Computed values

[Ce(C$_{5}$HF$_{6}$O$_{2}$)(H$_{2}$O)$_{6}$]²⁺ in aqueous solution, square antiprismatic, doublet, ligand bound by 2 carbonyl O; ligand, in any protonation state: hexafluoroacetylacetonate by ωB97M-V/SMD//B3LYP-D4 with no outer waters → intrinsic atomic orbital charge on Ce 1.52 e, intrinsic atomic orbital charge on the hexafluoroacetylacetonate ligand -0.54 e, mean intrinsic atomic orbital charge per water ligand 0.17 e, intrinsic atomic orbital charge on the most positive H 0.432 e, spin population on Ce 1.01